DFT results

C15 ZrMo2 (Fd-3m), -1.2% biaxial strain in the (001) plane by PBEsol -> density 8.892 g/cm³, mean distance to the nearest neighbour 2.784 Å, shortest distance from Mo to its first shell of neighbours 2.630 Å, longest distance from Mo to its first shell of neighbours 2.666 Å, strain normal to the (001) plane 1.477 %; vs expt.: unstrained ZrMo2 (C15 Laves, Fd-3m): density = 8605 kg/m³, or 8.605 g/cm³ (polycrystal, X-ray density)
InAl₃N₄ (P3m1, no. 156) by PBEsol -> density 4.487 g/cm³, mean distance to the nearest neighbour 1.914 Å, lattice constant a 3.207 Å, lattice constant c 10.46 Å, mean distance from the In site to its 4 nearest neighbours 2.096 Å